TlGa$_3$Al$_2$P$_6$ in P3m1, no. 156 | HSE06 | calculated energy band gap: 1.30 eV
PbZn$_4$S$_4$Te in R3m, no. 160 | B1WC | calculated energy band gap: 0.81 eV
CuGeP$_2$ in I-42d, no. 122 | HSE12 | calculated energy band gap: 0.00 eV
TiCu$_2$Al in Fm-3m, no. 225, -0.8% biaxial strain in the (001) plane | LDA | calculated energy band gap: 0.00 eV
Al$_5$N$_2$Sb$_2$P in Cm, no. 8 | HSE06 | calculated energy band gap: 0.00 eV
In$_5$NP$_2$As$_2$ in R3m, no. 160 | AM05 | calculated energy band gap: 0.00 eV
CaLaNi in I4mm, no. 107 | HSE06 | calculated energy band gap: 0.00 eV
Pb3Cd2S5 in R-3m | HSE06 | calculated energy band gap: 1.47 eV